DFT results

crystal	space group	case	method	remark	result
alpha-quartz SiO2	P3221	As on Si's site next to Ga on Si's site, in its lowest form at each charge	hybrid DFT (HSE06)	the pair may not be bound; its two charges lie on unlike sites or axes; not checked against measurements	ε(0/-2) − E_VBM at ΔV/V = -1.5% (hydrostatic) 5.435 eV; ε(0/-2) − E_VBM at ΔV/V = +1.5% (hydrostatic) 5.372 eV; ε(0/-2) − E_VBM at -2% biaxial (001) strain 5.452 eV; ε(0/-2) − E_VBM at +2% biaxial (001) strain 5.349 eV; (0/-2) charge transition level above the VBM at -1% strain under uniaxial stress along [100], most favorable defect orientation 5.415 eV; (0/-2) charge transition level above the VBM at +1% strain under uniaxial stress along [100], most favorable defect orientation 5.385 eV
chlorinated monoclinic HfO2(-111), with 9.2 Cl per nm²	-	ligand transfer Cl* + Hdmae → dmae* + HCl (dmae = 2-dimethylaminoethoxide), which hands dmae to a top Hf atom (originally bonded to 4 O and 3 Cl), 1.31 nm² cell	RPBE//r2SCAN+rVV10	not checked against measurements; includes the strain of a crowded layer	initial-state adsorption energy E_ads (negative values indicate binding) 0.55 eV
zircon-type hafnium(IV) silicate	-	N_{O}-v_{O}, at the global minimum of its migration energy profile	hybrid DFT (HSE06)	a rival form or path lies close; not checked against measurements	relaxation volume for q = -1, EF at the VBM -0.5 Å^3; relaxation volume at charge -1, Fermi level at the bottom of the conduction band -4.5 Å^3
N replacing one Si atom near the interface of the Si2N2O/Si(001) stack after H addition	-	3.9 Å from interface 1 on the Si side	hybrid DFT (HSE06)	one site in one model; shallow levels aren't counted; includes a wider rearrangement of the stack	preferred charge state for a Fermi level at the Si valence-band edge 2 e; q(EF = EC), Si 0.00 e
otherwise H-covered diamond(001)-2×1	-	reaction NH2* → NH* + H* (decomposition of an adsorbed fragment; the group's H moves to a surface C atom that is bonded to its site) at the two atoms of one dimer (C-NH2 and bare C), 1.01 nm² cell	HSE06-D3(BJ)//r2SCAN+rVV10	r2SCAN+rVV10 missed its lab check on barriers	activation energy relative to the initial point of the path 1.60 eV; Ea,rev 1.84 eV
free-standing (001) slab of polar orthorhombic (Pca21) Hf0.5Zr0.5O2 with 3 cation layers	-	polarization along c, alternating Hf and Zr planes, 1×2 supercell, 1 O²⁻ moved from the negative to the positive surface per 53 Å² cell	one-shot HSE06 on r2SCAN+rVV10 orbitals and geometries	not checked against measurements; it may have no barrier to the lower form; only metastable	surface energy γ (mean of both faces) 1.8 J/m2; energy above the bulk monoclinic (P21/c) polymorph 1083.3 meV per cation
single Ir adatom supported on a MoTe2 monolayer sheet	-	-	r2SCAN+rVV10	-	d_min(adatom–Te) at the saddle point of the lowest-energy hopping path 2.46 Å; adatom height at the transition state of the easiest hop, relative to the clean surface's outermost atom 1.32 Å; net Bader charge at the saddle point of the lowest-energy hopping path -0.37 e; abs(ms) of the adatom from Hirshfeld partitioning, saddle point of the lowest-barrier hop 0.70 Bohr magnetons
a-GeO2	-	reaction Ge-O + NH3 → Ge-NH2 + H-O of one molecule with one Ge-O bond, at one typical 1.76 Å bond, attacked Ge bonded to O at 1.74, 1.75, 1.76 and 1.77 Å, leaving O bonded to 2 Ge at 126° to the bond	r2SCAN+rVV10	barely checked against measurements; a learned potential made the glass; other bonds change too; probably about 0.2 eV too low, to judge by coupled cluster on molecules; the highest of 2 saddles; the attacked bond doesn't fully break; a higher saddle may lie on the way	ETS (vs. free gas + empty glass) 0.76 eV
amorphous InGaO_x (In/Ga = 1/1)	-	O atom (bonded to 2 In and 1 Ga; 3.17 Å from the defect) at interstitial H (charge -1; as a hydroxyl; nearest metals Ga at 2.3 Å, Ga at 2.5 Å, In at 2.5 Å, In at 3.2 Å and In at 3.2 Å)	LAK on r2SCAN geometries	such values missed their lab check; a learned potential made the glass; metals trap two of the electrons, and in HSE06 such forms are almost never as stable as charge +1; includes a lasting rearrangement of the glass	¹⁷O NMR quadrupolar coupling parameter C_Q 5.09 MHz
H/Ge(110) at a coverage of one H on every top-layer Ge atom	-	etch step (*Ge)(*GeH)2GeF + HF(g) + HF(g) → (*GeH)2GeF2 + *GeH + HF(g) (HF breaking the Ge-Ge back bond, with a second HF as the proton's relay), cell area 1.36 nm²	transition-state theory on HSE06-D3(BJ)//r2SCAN+rVV10 with a ωB97M-V cluster correction	r2SCAN+rVV10 missed its lab check on barriers; the relay never takes the proton	base-10 logarithm of the first-order rate constant in s⁻¹ for reaction of the adsorbed reactant at 25 °C -20.6; base-10 logarithm of the first-order rate constant in s⁻¹ for reaction of the adsorbed reactant at 250 °C -6.5; base-10 logarithm of the first-order rate constant in s⁻¹ for reaction of the adsorbed reactant at 600 °C 1.0
amorphous SiOCN with 11% H (modelled as Si40O40N18C10H14)	-	reaction Si-N + H2S → Si-SH + H-N of one molecule with one Si-N bond, at one 1.74 Å bond picked for a low transition state, with the attacked Si bonded to 1 O, 1 N and 2 C, and the leaving N to 1 H and 2 Si at angles of 113° and 121° to the bond	transition-state theory on r2SCAN+rVV10	not checked against measurements; the glass is a bond-switching model; rough, as the saddle's unstable mode wasn't resolved; the attacked bond doesn't fully break; no tunnelling or back reaction	log₁₀(k0/s⁻¹) at 25 °C, with the zero-point term absorbed into the prefactor k0 12.2; decadic logarithm of the rate coefficient in s⁻¹ for a molecule in the site neighbouring the bond at 400 °C 6.3; log10 per-bond rate (s⁻¹, equilibrated with 1 bar of gas, 400 °C) 1.7; log₁₀(k0/s⁻¹) at 400 °C, with the zero-point term absorbed into the prefactor k0 12.0; decadic logarithm of the rate coefficient in s⁻¹ for a molecule in the site neighbouring the bond at 900 °C 8.6; log10 per-bond rate (s⁻¹, equilibrated with 1 bar of gas, 900 °C) 3.1
zinc blende Si0.5Ge0.5	F-43m, No. 216	Pd_{Si} center, chemically ordered alloy, total spin moment of 1 μ_B in the +1 charge state and 0 μ_B in the 0 charge state	HSE06 + one-dimensional multiphonon theory	the same atoms are lower as another defect; the spin is unsure; from an extrapolated curve; such values missed their lab check badly, and real capture can be far faster	hole capture cross section by direct multiphonon emission at 450 K for the defect in charge state 0 3e-14 cm²
amorphous In-Zn oxide (In:Zn = 1:1)	-	O atom (bonded to 3 In and 1 Zn; 3.18 Å from the defect) at interstitial H (charge +1; as a hydroxyl; nearest metals Zn at 2.5 Å, Zn at 2.6 Å, Zn at 2.6 Å, In at 2.6 Å and In at 2.8 Å)	LAK on r2SCAN geometries	such values missed their lab check; a learned potential made the glass	¹⁷O NMR quadrupolar coupling parameter C_Q -2.72 MHz
amorphous Ga-Zn oxide (Ga:Zn = 1:1)	-	O atom (neighbours Ga at 1.75 Å (which has 3 O), Zn at 1.89 Å (4 O), Zn at 1.91 Å (4 O); 3.47 Å from the defect) at an O vacancy (charge +2; the missing O was bonded to 2 Ga and 1 Zn; nearest metals Zn at 2.0 Å, Ga at 2.2 Å, Ga at 2.9 Å, Zn at 3.3 Å and Ga at 3.5 Å)	LAK ΔSCF on r2SCAN geometries	not checked against measurements; a learned potential made the glass; without the cell's charged background, about 0.2 eV higher per unit of positive charge	O 1s chemical shift in binding energy, referenced to the average of all O sites in the defect-free film 0.90 eV
Br (one atom) on suspended graphene with a 21.8° tilt boundary of pentagons and heptagons	-	-	HSE06-D3(BJ) on r2SCAN+rVV10 geometries	r2SCAN+rVV10 missed the one such barrier measured; bonds of the sheet break open; partly strain, at r2SCAN+rVV10's lattice constant	relative energy ΔE at the permeation TS (vs. free atom) 10.39 eV; transition-state energy for passing through the sheet, relative to ½ Br2 11.54 eV; energy relative to an adatom on the pristine sheet, at the transition state for passing through 10.97 eV
amorphous Ga-Zn oxide (Ga:Zn = 1:2)	-	O atom (bonded to 1 Ga and 3 Zn at 1.91 to 2.06 Å), defect-free, quenched sample 6	HSE06 on r2SCAN geometries	such values missed their lab check; a learned potential made the glass; the sign means little, as η is near 1	¹⁷O NMR quadrupolar coupling parameter C_Q -1.68 MHz